First-principles data

| crystal | space group | case | method | result |
|---|---|---|---|---|
| NaAgBaSe₂ | Cmme | in the BaAgCuSe₂ lattice | DFT-HSE06 | ⟨dNN⟩ 2.696 Å; mean Na-site bond distance (CN = 2) 2.520 Å |
| CdI2-type SiS₂ | P-3m1 | strained +2.25% in shear between [0001] and [11-20] | HSE06+D3 | ⟨dNN⟩ 2.287 Å; shortest bond length from S to its first coordination sphere 2.287 Å; longest S bond length in the first coordination shell 2.289 Å |
| Ga₂Cu₃Pt₃ | Pmmm | in the Ag₃Cu₃Ga₂ lattice | DFT-r2SCAN | ⟨dNN⟩ 2.703 Å; mean Pt-site bond distance (CN = 12) 2.742 Å |
| HfS₃ | P2₁/m | +1% strain along the [010] axis, no transverse cell relaxation | HSE06+D3 | ⟨dNN⟩ 2.315 Å; shortest bond length from Hf to its first coordination sphere 2.576 Å; longest Hf bond length in the first coordination shell 2.697 Å |